Relaxed structures from a DFT study of Cd on Al's site in InAl3P4 (P-43m)

They can include metastable forms and reference structures, such as a clean host or a free molecule. Learned potentials proposed many of the starting structures, and made any amorphous part.

A periodic cell (Al17CdIn6P24, charge -1), relaxed in r2SCAN:
48
Lattice="-5.5794 -5.5794 5.5794 -5.5794 5.5794 5.5794 -5.5794 0 -11.1589" pbc="T T T"
P -9.72 -1.485 -7.015
P -7.137 1.36 -6.952
Al -8.346 -2.82 -5.583
In -5.596 -0.02 -5.573
Al -8.394 2.759 -5.574
In -11.142 5.56 -5.589
P -9.605 -4.219 -4.206
P -7.039 -1.467 -4.103
P -9.72 1.449 -4.104
Cd -11.162 -2.796 -2.791
Al -5.59 -2.787 -2.773
Al -8.349 0.02 -2.765
Al -2.791 0 -2.79
Al -11.162 2.786 -2.789
P -4.127 -1.451 -1.451
P -12.602 1.447 -1.473
P -7.012 1.488 -1.454
P -9.7 4.126 -1.464
P -7.036 -4.132 -1.448
P -9.596 -1.376 -1.371
Al -8.347 -2.771 0.019
In -11.143 0.004 0
In -5.589 0 0.001
Al -8.374 2.801 -0.003
P -9.694 -4.135 1.446
P -12.599 -1.482 1.434
P -4.127 1.445 1.449
P -7.026 -1.445 1.487
P -1.461 -1.45 1.462
P -9.71 1.481 1.468
P -7.033 4.131 1.451
Al -11.145 -2.789 2.764
Al -5.597 -2.79 2.816
Al -13.921 -0.024 2.763
Al -8.371 0.024 2.79
Al -2.82 -0.025 2.816
Al -5.574 2.791 2.772
P -7.049 -4.134 4.136
P -9.714 -1.447 4.094
P -7.032 1.481 4.114
P -4.124 4.108 4.103
Al -8.394 -2.77 5.564
In -11.152 0 5.574
In -5.593 0.006 5.575
Al -8.368 2.8 5.585
P -7.142 -1.37 6.949
P -9.731 1.485 7.035
Al -8.394 0.018 8.346

A periodic cell (Al17CdIn6P24, charge +1, atomic moments summing to 1 μB), relaxed in r2SCAN:
48
Lattice="-5.5794 -5.5794 5.5794 -5.5794 5.5794 5.5794 -5.5794 0 -11.1589" pbc="T T T"
P -7.051 -1.445 -9.685
P -7.196 1.381 -6.95
Al -8.309 -2.783 -5.617
In -11.152 -0.017 -5.566
In -5.536 0.015 -5.602
Al -8.432 2.799 -5.542
P -9.548 -4.195 -4.204
P -7.015 -1.443 -4.142
P -9.732 1.445 -4.1
Cd -11.16 -2.818 -2.793
Al -8.31 0.042 -2.814
Al -2.791 -0.013 -2.79
Al -11.161 2.803 -2.79
P -7.004 -4.131 -1.456
P -4.123 -1.462 -1.459
P -12.59 1.446 -1.48
P -7.013 1.48 -1.459
P -9.688 4.13 -1.477
P -9.54 -1.379 -1.38
Al -8.3 -2.813 0.029
In -11.166 -0.015 -0.016
In -5.59 -0.01 -0.01
In -0.041 0.017 0.017
Al -8.362 2.799 -0.011
P -9.682 -4.122 1.448
P -12.594 -1.482 1.435
P -9.689 1.455 1.444
P -7.022 -1.444 1.477
P -4.159 1.447 1.458
P -7.035 4.122 1.46
Al -11.141 -2.798 2.771
Al -5.605 -2.797 2.808
Al -13.881 -0.029 2.795
Al -8.371 -0.003 2.791
Al -2.858 -0.029 2.783
Al -11.149 2.79 2.78
Al -5.597 2.788 2.801
P -7.061 -4.121 4.134
P -9.718 -1.45 4.101
P -4.146 -1.484 4.143
P -7.053 1.452 4.142
P -4.147 4.134 4.138
Al -8.44 -2.812 5.554
In -11.149 -0.01 5.584
Al -8.379 2.798 5.595
P -7.201 -1.378 6.964
P -9.734 1.481 7.041
Al -8.432 0.044 8.39

A periodic cell (Al17CdIn6P24, charge +3), relaxed in r2SCAN:
48
Lattice="-5.5794 -5.5794 5.5794 -5.5794 5.5794 5.5794 -5.5794 0 -11.1589" pbc="T T T"
P -7.048 -1.426 -9.682
P -9.723 4.141 -7.005
P -7.234 1.416 -6.937
Al -8.285 -2.761 -5.658
In -11.152 -0.04 -5.558
In -5.526 0.038 -5.614
Al -8.449 2.823 -5.505
P -9.508 -4.155 -4.215
P -7.017 -1.439 -4.154
P -9.753 1.443 -4.094
Cd -11.162 -2.847 -2.798
Al -8.315 0.03 -2.835
Al -2.79 -0.032 -2.79
Al -11.16 2.826 -2.79
Al -5.563 2.768 -2.805
P -6.993 -4.127 -1.451
P -4.124 -1.47 -1.463
P -12.567 1.443 -1.487
P -7.024 1.471 -1.465
P -9.689 4.151 -1.481
P -9.525 -1.391 -1.369
Al -8.286 -2.842 0.038
In -11.165 -0.036 -0.024
In -5.589 -0.018 -0.014
In -0.054 0.041 0.026
Al -8.361 2.802 -0.026
P -12.588 -1.47 1.448
P -9.68 -4.122 1.455
P -7.018 -1.447 1.47
P -4.172 1.448 1.453
P -9.67 1.461 1.453
P -7.032 4.114 1.465
Al -5.605 -2.808 2.802
Al -13.868 -0.02 2.811
Al -8.372 -0.036 2.791
Al -2.868 -0.02 2.768
Al -11.151 2.791 2.776
Al -5.597 2.788 2.808
P -7.063 -4.117 4.127
P -9.725 -1.456 4.108
P -4.149 -1.474 4.133
P -7.073 1.456 4.139
Al -8.456 -2.841 5.544
In -11.149 -0.015 5.587
Al -8.38 2.801 5.612
P -7.222 -1.389 6.951
P -9.725 1.475 7.049
Al -8.428 0.036 8.409

A periodic cell (Al17CdIn6P24, atomic moments summing to 0.5 μB), relaxed in r2SCAN:
48
Lattice="-5.5794 -5.5794 5.5794 -5.5794 5.5794 5.5794 -5.5794 0 -11.1589" pbc="T T T"
P -7.154 1.355 -6.969
Al -8.339 -2.798 -5.579
In -11.159 0.001 -5.572
In -5.577 -0.011 -5.589
Al -8.401 2.775 -5.578
In -11.164 5.57 -5.571
P -9.585 -4.222 -4.187
P -7.026 -1.455 -4.112
P -9.72 1.455 -4.108
Cd -11.164 -2.794 -2.79
Al -5.585 -2.794 -2.785
Al -2.791 -0.003 -2.789
Al -8.314 0.052 -2.789
Al -11.161 2.795 -2.791
P -7.023 -4.141 -1.456
P -4.126 -1.456 -1.462
P -12.605 1.458 -1.471
P -6.999 1.494 -1.455
P -9.695 4.12 -1.463
P -9.562 -1.355 -1.39
Al -8.33 -2.796 0.009
In -11.165 -0.001 -0.014
In -5.586 -0.006 -0.005
Al -8.363 2.798 -0.003
P -9.688 -4.132 1.439
P -12.592 -1.488 1.43
P -1.468 -1.456 1.462
P -7.031 -1.444 1.475
P -4.14 1.44 1.458
P -9.698 1.464 1.457
P -7.033 4.128 1.46
Al -11.129 -2.792 2.768
Al -5.614 -2.793 2.812
Al -13.902 -0.043 2.781
Al -8.371 0.005 2.79
Al -2.839 -0.041 2.801
Al -5.582 2.787 2.785
P -7.056 -4.13 4.144
P -4.151 -1.489 4.148
P -9.708 -1.448 4.104
P -7.044 1.466 4.123
P -4.132 4.121 4.112
Al -8.409 -2.79 5.577
In -11.153 -0.008 5.58
Al -8.378 2.797 5.584
P -7.17 -1.352 6.971
P -9.745 1.493 7.034
Al -8.425 0.051 8.364

A periodic cell (Al17CdIn6P24, charge +2, atomic moments summing to 0.5 μB), relaxed in r2SCAN:
48
Lattice="-5.5794 -5.5794 5.5794 -5.5794 5.5794 5.5794 -5.5794 0 -11.1589" pbc="T T T"
P -7.203 1.387 -6.956
Al -8.306 -2.773 -5.619
In -11.153 -0.028 -5.556
In -5.535 0.017 -5.609
Al -8.432 2.805 -5.537
P -9.536 -4.188 -4.195
P -7.013 -1.438 -4.146
P -9.738 1.45 -4.102
Cd -11.161 -2.814 -2.795
Al -8.303 0.047 -2.824
Al -2.791 -0.02 -2.789
Al -11.162 2.81 -2.792
P -7.001 -4.13 -1.458
P -4.125 -1.462 -1.466
P -12.585 1.453 -1.476
P -7.011 1.483 -1.466
P -9.689 4.133 -1.475
P -9.526 -1.373 -1.384
Al -8.297 -2.827 0.025
In -11.169 -0.029 -0.028
In -5.587 -0.012 -0.014
In -0.039 0.021 0.027
Al -8.357 2.799 -0.017
P -9.681 -4.121 1.446
P -12.588 -1.48 1.437
P -9.677 1.456 1.448
P -7.021 -1.442 1.47
P -1.471 -1.441 1.469
P -4.161 1.448 1.459
P -7.035 4.121 1.466
Al -11.131 -2.802 2.775
Al -5.614 -2.801 2.805
Al -13.873 -0.038 2.805
Al -8.372 -0.027 2.791
Al -2.864 -0.035 2.774
Al -11.154 2.79 2.777
Al -5.593 2.787 2.804
P -7.063 -4.119 4.137
P -4.153 -1.481 4.143
P -9.721 -1.45 4.107
P -7.064 1.453 4.138
P -4.145 4.137 4.142
Al -8.444 -2.821 5.557
In -11.152 -0.015 5.588
Al -8.385 2.797 5.598
P -7.214 -1.374 6.972
P -9.737 1.486 7.046
Al -8.44 0.051 8.397

A periodic cell (Al17CdIn6P24, charge +2, atomic moments summing to 1.6 μB), relaxed in r2SCAN:
48
Lattice="-5.5794 -5.5794 5.5794 -5.5794 5.5794 5.5794 -5.5794 0 -11.1589" pbc="T T T"
P -7.2 1.369 -6.95
Al -8.31 -2.774 -5.613
In -11.155 -0.018 -5.565
In -5.521 0.013 -5.601
Al -8.432 2.804 -5.544
P -9.547 -4.204 -4.201
P -7.016 -1.436 -4.141
P -9.731 1.446 -4.101
Cd -11.16 -2.796 -2.789
Al -8.307 0.044 -2.812
Al -2.788 -0.011 -2.793
Al -11.163 2.798 -2.788
P -7.006 -4.117 -1.465
P -4.114 -1.455 -1.458
P -12.595 1.446 -1.477
P -7.008 1.495 -1.457
P -9.688 4.124 -1.474
P -9.534 -1.387 -1.384
Al -8.296 -2.813 0.038
In -11.163 -0.014 -0.016
In -5.596 -0.021 -0.022
In -0.053 0.014 0.017
Al -8.364 2.799 -0.007
P -9.68 -4.122 1.449
P -12.588 -1.483 1.429
P -9.683 1.452 1.445
P -1.471 -1.452 1.472
P -7.014 -1.438 1.481
P -4.156 1.463 1.466
P -7.038 4.126 1.457
Al -11.136 -2.796 2.766
Al -5.605 -2.797 2.811
Al -13.878 -0.047 2.802
Al -8.37 -0.009 2.791
Al -2.862 -0.048 2.774
Al -11.14 2.792 2.773
Al -5.613 2.79 2.807
P -7.061 -4.121 4.131
P -4.152 -1.486 4.15
P -9.726 -1.442 4.098
P -7.059 1.448 4.143
P -4.149 4.136 4.139
Al -8.442 -2.81 5.54
In -11.147 -0.016 5.59
Al -8.377 2.792 5.593
P -7.206 -1.386 6.966
P -9.736 1.489 7.039
Al -8.437 0.041 8.39

A periodic cell (Al35CdIn12P48, charge -1), relaxed in r2SCAN:
96
Lattice="5.5794 11.1589 5.5794 5.5794 5.5794 -11.1589 -5.5794 11.1589 -5.5794" pbc="T T T"
Al 0.001 13.958 -13.948
P 4.107 12.626 -12.629
P 1.455 15.292 -12.614
In 0.006 11.164 -11.163
In 5.558 11.163 -11.164
Al 2.784 13.952 -11.166
In -0.025 16.739 -11.159
In 5.575 22.324 -11.16
Al 2.81 19.546 -11.145
P 4.025 9.776 -9.785
P 1.445 12.636 -9.709
P -1.462 15.27 -9.691
P 4.13 15.277 -9.708
P 1.46 18.191 -9.709
P 7.038 18.183 -9.693
P 4.144 20.865 -9.685
P 7.036 23.774 -9.7
Al 0.01 8.361 -8.372
Cd 5.582 8.367 -8.369
Al 2.767 11.162 -8.394
Al 0 13.948 -8.383
Al 5.58 13.933 -8.371
Al 2.785 16.729 -8.378
Al 5.58 19.526 -8.369
Al 2.789 22.314 -8.366
P -1.433 12.61 -7.067
P 7.017 20.859 -7.052
P 4.011 6.957 -6.964
P 1.456 9.697 -7.032
P 7.139 9.781 -6.954
P 4.116 12.604 -7.043
P 1.455 15.275 -7.041
P 7.03 15.275 -7.034
P 4.121 18.185 -7.047
P 9.695 18.188 -7.032
P 1.45 20.856 -7.034
P 4.12 23.778 -7.039
In 0.001 5.585 -5.569
Al 2.764 8.337 -5.561
In -5.555 11.155 -5.586
In 0 11.156 -5.587
In 5.598 11.164 -5.577
Al -2.765 13.916 -5.593
Al 2.79 13.936 -5.587
Al 8.374 13.952 -5.57
In 0.001 16.733 -5.584
In 5.579 16.737 -5.575
Al 2.796 19.521 -5.588
Al 8.35 19.542 -5.59
Al 2.786 25.101 -5.572
P -4.016 12.532 -4.199
P 1.443 7.022 -4.085
P -1.427 9.675 -4.134
P 4.124 9.696 -4.136
P 1.462 12.608 -4.121
P 7.037 12.629 -4.103
P -1.45 15.28 -4.13
P 4.12 15.27 -4.126
P 9.705 15.291 -4.124
P 1.466 18.187 -4.131
P 7.04 18.183 -4.122
P 4.133 20.852 -4.135
Al -0.001 2.782 -2.777
Al 2.783 5.558 -2.779
Al -0.005 8.354 -2.782
Al 5.578 8.363 -2.801
Al -2.765 11.132 -2.817
Al 2.787 11.136 -2.794
Al -0.004 13.941 -2.793
Al 5.566 13.936 -2.779
Al -2.763 16.746 -2.767
Al 2.789 16.726 -2.791
Al 8.343 16.708 -2.762
Al 0.023 19.53 -2.798
Al 2.803 22.308 -2.797
P 4.121 7.032 -1.463
P 1.45 9.691 -1.452
P -1.462 12.612 -1.462
P 4.101 12.607 -1.46
P 1.451 15.276 -1.453
P -1.435 18.226 -1.462
P 4.121 18.189 -1.465
P 1.472 20.849 -1.474
P 1.454 4.112 -1.439
P 7.001 15.253 -1.439
Al 2.788 8.357 0.003
In -0.002 11.163 -0.006
In 5.576 11.163 -0.004
Al 2.783 13.942 0.007
Al 2.794 19.52 -0.003
P 4.132 9.694 1.45
P 1.462 7.023 1.458
P 7.035 12.607 1.462
P 4.125 15.274 1.456
Al 2.797 11.144 2.795
Al 2.787 16.73 2.788

A periodic cell (Al35CdIn12P48, atomic moments summing to 0.5 μB), relaxed in r2SCAN:
96
Lattice="5.5794 11.1589 5.5794 5.5794 5.5794 -11.1589 -5.5794 11.1589 -5.5794" pbc="T T T"
Al 0 13.951 -13.948
P 4.107 12.623 -12.625
P 1.452 15.287 -12.613
In 5.583 5.589 -11.153
In 0.002 11.17 -11.164
In 5.563 11.176 -11.154
Al 2.786 13.955 -11.163
In -0.018 16.741 -11.158
Al 2.822 19.536 -11.145
P 4.024 9.779 -9.777
P 1.437 12.642 -9.706
P -1.468 15.274 -9.689
P 4.129 15.282 -9.709
P 1.46 18.193 -9.71
P 7.04 18.191 -9.693
P 4.144 20.864 -9.69
Cd 5.569 8.382 -8.364
Al -2.782 11.166 -8.371
Al 2.762 11.181 -8.391
Al 5.584 13.949 -8.372
Al -0.002 13.964 -8.375
Al 2.791 16.738 -8.377
Al 0.004 19.526 -8.38
Al 5.582 19.531 -8.37
Al 2.792 22.314 -8.371
Al 8.364 22.311 -8.369
P 4.011 6.937 -6.975
P 1.457 9.698 -7.043
P 7.163 9.773 -6.975
P -1.441 12.619 -7.047
P 4.121 12.612 -7.048
P 1.455 15.287 -7.038
P 7.035 15.282 -7.033
P 4.122 18.197 -7.045
P 9.697 18.199 -7.028
P 1.453 20.862 -7.038
P 7.017 20.862 -7.045
P 4.114 23.782 -7.037
In -0.005 5.578 -5.572
Al 2.767 8.35 -5.572
Al -2.783 8.363 -5.575
In 0.004 11.161 -5.587
In 5.588 11.154 -5.599
Al 2.788 13.944 -5.589
Al -2.764 13.957 -5.582
Al 8.371 13.954 -5.574
In 5.574 16.742 -5.583
In 0.006 16.753 -5.582
Al 2.794 19.531 -5.587
Al 8.343 19.544 -5.583
P -4 12.524 -4.19
P 1.443 7.024 -4.101
P -1.422 9.678 -4.133
P 4.128 9.692 -4.143
P 1.465 12.608 -4.126
P 7.036 12.614 -4.121
P -1.439 15.293 -4.122
P 4.12 15.275 -4.133
P 9.704 15.288 -4.122
P 1.47 18.2 -4.125
P 7.031 18.187 -4.123
P 4.128 20.865 -4.13
Al 0 2.79 -2.778
Al 2.783 5.573 -2.782
Al 0.001 8.354 -2.778
Al -2.749 11.126 -2.793
Al 2.791 11.138 -2.797
Al 0.007 13.944 -2.792
Al 5.558 13.93 -2.795
Al 2.789 16.729 -2.792
Al 8.326 16.702 -2.776
Al -2.748 16.772 -2.774
Al 0.021 19.542 -2.792
Al 5.577 19.524 -2.792
P 4.122 7.039 -1.464
P 1.459 9.689 -1.455
P -1.446 12.611 -1.458
P 4.105 12.606 -1.465
P 6.997 15.247 -1.451
P 1.455 15.279 -1.452
P -1.428 18.233 -1.453
P 4.121 18.187 -1.461
P 1.475 20.861 -1.46
P 1.451 4.124 -1.438
Al 2.797 8.367 0.004
In 0.012 11.16 -0.002
In 5.578 11.165 -0.008
Al 2.787 13.942 0.004
Al 8.36 13.946 0.005
In -0.001 16.745 -0.001
P 1.466 7.034 1.459
P 4.135 9.705 1.456
P 7.03 12.612 1.462
P 4.122 15.274 1.46
P 1.458 18.197 1.459
Al 2.797 11.155 2.795

A periodic cell (Al35CdIn12P48, charge +1, atomic moments summing to 1.1 μB), relaxed in r2SCAN:
96
Lattice="5.5794 11.1589 5.5794 5.5794 5.5794 -11.1589 -5.5794 11.1589 -5.5794" pbc="T T T"
Al -0.005 13.958 -13.948
P 4.115 12.617 -12.617
P 1.454 15.293 -12.615
In 5.574 5.603 -11.155
In -0.006 11.179 -11.165
In 5.576 11.17 -11.153
Al 2.791 13.958 -11.164
In -0.003 16.753 -11.158
Al 2.836 19.528 -11.126
P 4.009 9.763 -9.768
P 1.437 12.649 -9.711
P -1.474 15.28 -9.697
P 4.132 15.284 -9.708
P 1.463 18.193 -9.699
P 4.151 20.873 -9.684
Cd 5.578 8.385 -8.376
Al -2.784 11.172 -8.376
Al 2.753 11.19 -8.385
Al 5.582 13.95 -8.373
Al 0.002 13.971 -8.377
Al 2.799 16.737 -8.37
Al 0.003 19.53 -8.372
Al 5.581 19.529 -8.368
Al 2.789 22.316 -8.367
Al 8.363 22.318 -8.37
P -1.436 12.619 -7.055
P 7.009 20.872 -7.051
P 4.001 6.955 -6.951
P 1.449 9.709 -7.042
P 4.121 12.615 -7.046
P 1.457 15.29 -7.04
P 7.032 15.286 -7.033
P 4.118 18.203 -7.041
P 9.696 18.204 -7.035
P 1.452 20.865 -7.037
P 4.111 23.792 -7.04
P 7.168 9.765 -6.948
Al -2.785 8.376 -5.574
Al 2.75 8.38 -5.559
In 0.004 11.175 -5.58
In 5.571 11.158 -5.593
Al -2.747 13.963 -5.602
Al 2.787 13.951 -5.588
Al 8.364 13.954 -5.582
In 5.568 16.745 -5.588
In 0.012 16.754 -5.583
Al 2.79 19.537 -5.583
Al 8.331 19.547 -5.607
P -3.992 12.542 -4.194
P 1.437 7.026 -4.103
P -1.425 9.688 -4.131
P 4.125 9.698 -4.13
P 1.468 12.616 -4.124
P 7.036 12.617 -4.119
P -1.436 15.289 -4.124
P 4.118 15.282 -4.134
P 9.7 15.294 -4.125
P 1.467 18.2 -4.125
P 7.022 18.203 -4.13
P 4.125 20.874 -4.133
Al 0 2.797 -2.789
Al 2.789 5.588 -2.785
Al 0.002 8.368 -2.776
Al -2.744 11.14 -2.785
Al 2.786 11.15 -2.79
Al 5.553 13.941 -2.797
Al 0.014 13.952 -2.788
Al 2.788 16.737 -2.791
Al 8.323 16.724 -2.797
Al -2.745 16.761 -2.785
Al 0.02 19.544 -2.793
Al 5.567 19.537 -2.792
P 4.124 7.04 -1.459
P -1.439 12.619 -1.454
P 4.109 12.61 -1.46
P 1.46 15.287 -1.45
P 6.998 15.266 -1.456
P 4.117 18.198 -1.46
P 1.47 20.875 -1.454
P 1.453 4.126 -1.442
P 1.462 9.692 -1.448
P -1.428 18.225 -1.449
Al 2.801 8.37 0.005
In 0.014 11.162 0.001
In 5.576 11.165 -0.007
Al 2.788 13.948 0.001
Al 8.354 13.954 -0.003
In 0.008 16.75 0.004
In 5.564 16.747 0.004
P 1.468 7.031 1.466
P 4.133 9.706 1.462
P 1.461 12.618 1.463
P 7.027 12.616 1.458
P 4.118 15.281 1.459
P 1.462 18.21 1.463
Al 2.789 11.158 2.789

A periodic cell (Al17CdIn6P24, charge +1, net moment 2 μB), relaxed in HSE06:
48
Lattice="-5.5794 -5.5794 5.5794 -5.5794 5.5794 5.5794 -5.5794 0 -11.1589" pbc="T T T"
P -7.206 1.392 -6.958
Al -8.303 -2.778 -5.619
In -11.155 -0.018 -5.565
In -5.544 0.017 -5.604
Al -8.437 2.804 -5.537
P -9.539 -4.184 -4.196
P -7.01 -1.446 -4.14
P -9.736 1.442 -4.099
Cd -11.161 -2.818 -2.794
Al -8.301 0.048 -2.82
Al -2.789 -0.012 -2.79
Al -11.16 2.806 -2.791
P -7.009 -4.131 -1.461
P -4.12 -1.462 -1.458
P -12.584 1.446 -1.481
P -7.004 1.48 -1.46
P -9.691 4.132 -1.471
P -9.529 -1.38 -1.39
Al -8.299 -2.817 0.031
In -11.165 -0.017 -0.017
In -5.584 -0.009 -0.009
In -0.034 0.019 0.021
Al -8.362 2.794 -0.015
P -9.683 -4.128 1.444
P -12.59 -1.484 1.436
P -9.69 1.452 1.44
P -7.021 -1.443 1.475
P -1.469 -1.445 1.47
P -4.154 1.45 1.462
P -7.04 4.118 1.457
Al -11.134 -2.798 2.77
Al -5.609 -2.796 2.808
Al -13.883 -0.033 2.796
Al -8.372 -0.004 2.79
Al -2.859 -0.033 2.782
Al -11.145 2.788 2.782
Al -5.601 2.787 2.799
P -7.058 -4.124 4.137
P -4.15 -1.486 4.146
P -9.721 -1.446 4.104
P -7.054 1.449 4.142
P -4.151 4.132 4.138
Al -8.442 -2.814 5.551
In -11.155 -0.008 5.586
Al -8.379 2.795 5.596
P -7.212 -1.381 6.974
P -9.738 1.482 7.042
Al -8.439 0.05 8.397

A periodic cell (Al17CdIn6P24, charge -1), relaxed in HSE06:
48
Lattice="-5.5794 -5.5794 5.5794 -5.5794 5.5794 5.5794 -5.5794 0 -11.1589" pbc="T T T"
P -9.724 -1.488 -7.008
P -7.136 1.368 -6.961
Al -8.345 -2.823 -5.583
In -5.607 -0.021 -5.57
Al -8.397 2.756 -5.573
In -11.133 5.557 -5.591
P -9.608 -4.211 -4.197
P -7.039 -1.478 -4.094
P -9.723 1.445 -4.103
Cd -11.162 -2.794 -2.791
Al -5.587 -2.792 -2.765
Al -8.347 0.02 -2.765
Al -2.792 0.002 -2.789
Al -11.16 2.79 -2.79
P -12.597 1.449 -1.476
P -7.005 1.486 -1.457
P -9.703 4.133 -1.458
P -7.047 -4.132 -1.449
P -9.602 -1.38 -1.379
P -4.126 -1.449 -1.446
Al -8.348 -2.764 0.019
In -11.141 0.006 0
In -5.585 0.004 0.007
Al -8.372 2.798 -0.007
P -9.694 -4.139 1.438
P -12.595 -1.486 1.429
P -7.036 4.134 1.446
P -7.023 -1.444 1.489
P -1.459 -1.446 1.46
P -4.117 1.45 1.452
P -9.709 1.484 1.469
Al -11.143 -2.792 2.758
Al -5.6 -2.791 2.821
Al -13.921 -0.028 2.758
Al -8.371 0.025 2.79
Al -2.822 -0.027 2.821
Al -5.577 2.79 2.766
P -7.047 -4.139 4.142
P -9.719 -1.447 4.091
P -7.035 1.486 4.11
P -4.12 4.101 4.094
Al -8.393 -2.766 5.561
In -11.154 0.005 5.571
In -5.599 0.007 5.574
Al -8.369 2.799 5.589
P -7.138 -1.378 6.956
P -9.736 1.486 7.039
Al -8.391 0.02 8.344

A periodic cell (Al17CdIn6P24, net moment 1 μB), relaxed in HSE06 with forces of up to 0.15 eV/Å left:
48
Lattice="-5.5794 -5.5794 5.5794 -5.5794 5.5794 5.5794 -5.5794 0 -11.1589" pbc="T T T"
P -7.053 -1.444 -9.682
P -7.147 1.361 -6.941
Al -8.318 -2.775 -5.599
In -5.581 -0.01 -5.574
Al -8.414 2.76 -5.558
P -9.559 -4.202 -4.192
P -7.01 -1.469 -4.108
P -9.736 1.445 -4.101
Cd -11.25 -2.767 -2.772
Al -8.327 0.027 -2.805
Al -2.794 -0.005 -2.788
Al -11.164 2.793 -2.787
P -4.127 -1.457 -1.453
P -12.602 1.443 -1.473
P -7.013 1.475 -1.46
P -9.702 4.129 -1.463
P -7.013 -4.139 -1.444
P -15.287 -1.443 -1.448
P -9.555 -1.413 -1.403
Al -8.319 -2.806 0.033
In -11.155 -0.024 -0.026
In -5.582 0.003 0.003
In -0.035 0.007 0.016
Al -8.368 2.796 -0.013
P -9.693 -4.134 1.448
P -12.603 -1.483 1.426
P -9.698 1.451 1.439
P -7.024 -1.443 1.48
P -4.135 1.458 1.463
P -7.039 4.129 1.45
Al -11.148 -2.793 2.764
Al -5.604 -2.792 2.818
Al -13.89 -0.037 2.806
Al -8.371 0.011 2.792
Al -2.84 -0.019 2.823
Al -11.151 2.773 2.795
Al -5.59 2.805 2.788
P -7.063 -4.125 4.142
P -9.726 -1.45 4.091
P -7.044 1.484 4.113
P -4.156 -1.482 4.151
Al -8.418 -2.768 5.564
In -11.144 -0.01 5.587
In -5.604 0.015 5.571
Al -8.375 2.797 5.589
P -7.157 -1.364 6.942
P -9.74 1.489 7.04
Al -8.409 0.033 8.35

A periodic cell (Al17CdIn6P24, charge +3), relaxed in HSE06:
48
Lattice="-5.5794 -5.5794 5.5794 -5.5794 5.5794 5.5794 -5.5794 0 -11.1589" pbc="T T T"
P -7.045 -1.43 -9.686
P -9.723 4.14 -7.002
P -7.253 1.424 -6.944
Al -8.283 -2.756 -5.666
In -11.15 -0.044 -5.555
In -5.524 0.043 -5.616
Al -8.453 2.83 -5.497
P -9.493 -4.147 -4.208
P -7.017 -1.442 -4.161
P -9.759 1.44 -4.096
Cd -11.161 -2.849 -2.797
Al -8.302 0.044 -2.849
Al -2.788 -0.029 -2.79
Al -11.159 2.829 -2.791
Al -5.558 2.765 -2.798
P -6.995 -4.128 -1.46
P -4.12 -1.473 -1.468
P -12.557 1.444 -1.487
P -7.018 1.467 -1.461
P -9.694 4.146 -1.474
P -9.5 -1.384 -1.375
Al -8.284 -2.851 0.04
In -11.167 -0.04 -0.026
In -5.579 -0.014 -0.014
In -0.055 0.043 0.029
Al -8.357 2.802 -0.028
P -9.663 1.456 1.448
P -9.683 -4.123 1.457
P -12.583 -1.473 1.455
P -7.016 -1.443 1.46
P -4.17 1.452 1.463
P -7.035 4.109 1.469
Al -5.61 -2.808 2.793
Al -13.871 -0.027 2.817
Al -8.374 -0.043 2.79
Al -2.868 -0.026 2.76
Al -11.149 2.789 2.772
Al -5.601 2.787 2.814
P -7.057 -4.117 4.127
P -9.728 -1.453 4.116
P -4.157 -1.474 4.128
P -7.081 1.449 4.143
Al -8.459 -2.85 5.541
In -11.157 -0.012 5.589
Al -8.383 2.802 5.614
P -7.246 -1.385 6.959
P -9.728 1.473 7.044
Al -8.438 0.052 8.421

A periodic cell (Al17CdIn6P24, charge +2, net moment 3 μB), relaxed in HSE06:
48
Lattice="-5.5794 -5.5794 5.5794 -5.5794 5.5794 5.5794 -5.5794 0 -11.1589" pbc="T T T"
P -7.209 1.366 -6.947
Al -8.306 -2.77 -5.618
In -11.156 -0.014 -5.566
In -5.516 0.014 -5.598
Al -8.436 2.809 -5.538
P -9.542 -4.205 -4.204
P -7.011 -1.439 -4.141
P -9.735 1.445 -4.1
Cd -11.16 -2.795 -2.789
Al -8.3 0.047 -2.818
Al -2.786 -0.01 -2.791
Al -11.164 2.8 -2.788
P -7.008 -4.117 -1.468
P -4.114 -1.454 -1.458
P -12.592 1.444 -1.477
P -6.999 1.489 -1.455
P -9.69 4.121 -1.469
P -9.531 -1.384 -1.388
Al -8.297 -2.816 0.035
In -11.162 -0.011 -0.014
In -5.588 -0.02 -0.016
In -0.057 0.013 0.013
Al -8.357 2.796 -0.01
P -12.587 -1.483 1.432
P -9.682 1.455 1.44
P -9.678 -4.123 1.452
P -1.47 -1.455 1.468
P -7.018 -1.436 1.48
P -4.152 1.467 1.475
P -7.041 4.126 1.457
Al -11.133 -2.796 2.767
Al -5.608 -2.797 2.807
Al -2.864 -0.054 2.769
Al -13.879 -0.048 2.808
Al -8.372 -0.004 2.79
Al -11.134 2.788 2.777
Al -5.618 2.791 2.804
P -7.06 -4.12 4.13
P -4.157 -1.487 4.15
P -9.724 -1.441 4.097
P -7.063 1.451 4.143
P -4.15 4.133 4.139
Al -8.442 -2.814 5.54
In -11.152 -0.015 5.586
Al -8.384 2.79 5.595
P -7.21 -1.384 6.968
P -9.742 1.485 7.037
Al -8.441 0.045 8.394
